| Formula | Space group | Case | Method | Result |
|---|---|---|---|---|
| In1 Ir2 Sc1 | P4/mmm | - | PBEsol with spin–orbit coupling | TCR at room temperature 0.35 % per K; specific electrical resistance at 77 K 2.3 micro-ohm cm; 8 nm wire resistivity at room temperature along the best of three axes 19 micro-ohm cm; current-weighted carrier mean free path ℓ (300 K) 27 nm; Drude scattering time τ at room temperature 44 fs; electronic part of the thermal conductivity at room temperature derived from the electrical resistivity via the W–F law 57 W/mK |
| tetragonal barium tungstate | - | at 600 K | r²SCAN | lattice thermal conductivity along the a axis 1.4 W/mK; LTC along the b-axis 1.4 W/mK; κ_lat (c axis) 1.3 W/mK |